## CdZr<sub>3</sub> (Pm-3m)
HISS results
remark: doubtful: the k-mesh, or the interpolation on it, may be too coarse
density of states within about 0.2 eV of the Fermi level: 0.927 states/eV per atom
mean Fermi velocity: 2.974 10⁵ m/s

## C15 Pt<sub>2</sub>La
HSE06 results
density of states within about 0.2 eV of the Fermi level: 0.266 states/eV per atom

## BaMnAs (P4/nmm)
r2SCAN+D3(BJ) results
remark: doubtful: it relaxed to a cell whose proportions differ from the given one's by over 8%
density of states within about 0.2 eV of the Fermi level: 0.276 states/eV per atom
spin polarisation near the Fermi level: -62.81 %
largest spin moment on one atom: 4.186 μB

## Ti<sub>3</sub>S<sub>3</sub>Se<sub>2</sub>Te (R3), at a pressure of 2 GPa
SOGGA11 results
density of states within about 0.2 eV of the Fermi level: 0.318 states/eV per atom

## CuMo<sub>2</sub>Ti<sub>3</sub> (P4/mmm)
r2SCAN results
density of states within about 0.2 eV of the Fermi level: 1.063 states/eV per atom
Drude plasma energy (mean over directions): 5.028 eV
Drude plasma energy (in the basal plane): 5.520 eV
Drude plasma energy (along c): 3.860 eV
resistivity times mean free path, ρλ (mean over directions): 7.886 10⁻¹⁶ Ω m²
resistivity times mean free path, ρλ (in the basal plane): 6.537 10⁻¹⁶ Ω m²

## HfTe<sub>2</sub> (R-3m)
LDA results
density of states within about 0.2 eV of the Fermi level: 0.266 states/eV per atom
mean Fermi velocity: 4.552 10⁵ m/s

## V<sub>3</sub>ZrB<sub>4</sub> (Pmm2), in the unit cell of ZrTa<sub>3</sub>B<sub>4</sub>
optB86b-vdW results
density of states within about 0.2 eV of the Fermi level: 0.458 states/eV per atom

## Al<sub>2</sub>RuCa (P4/mmm), in the unit cell of CaRuGa<sub>2</sub>
optB88-vdW results
density of states within about 0.2 eV of the Fermi level: 0.380 states/eV per atom
mean Fermi velocity: 4.416 10⁵ m/s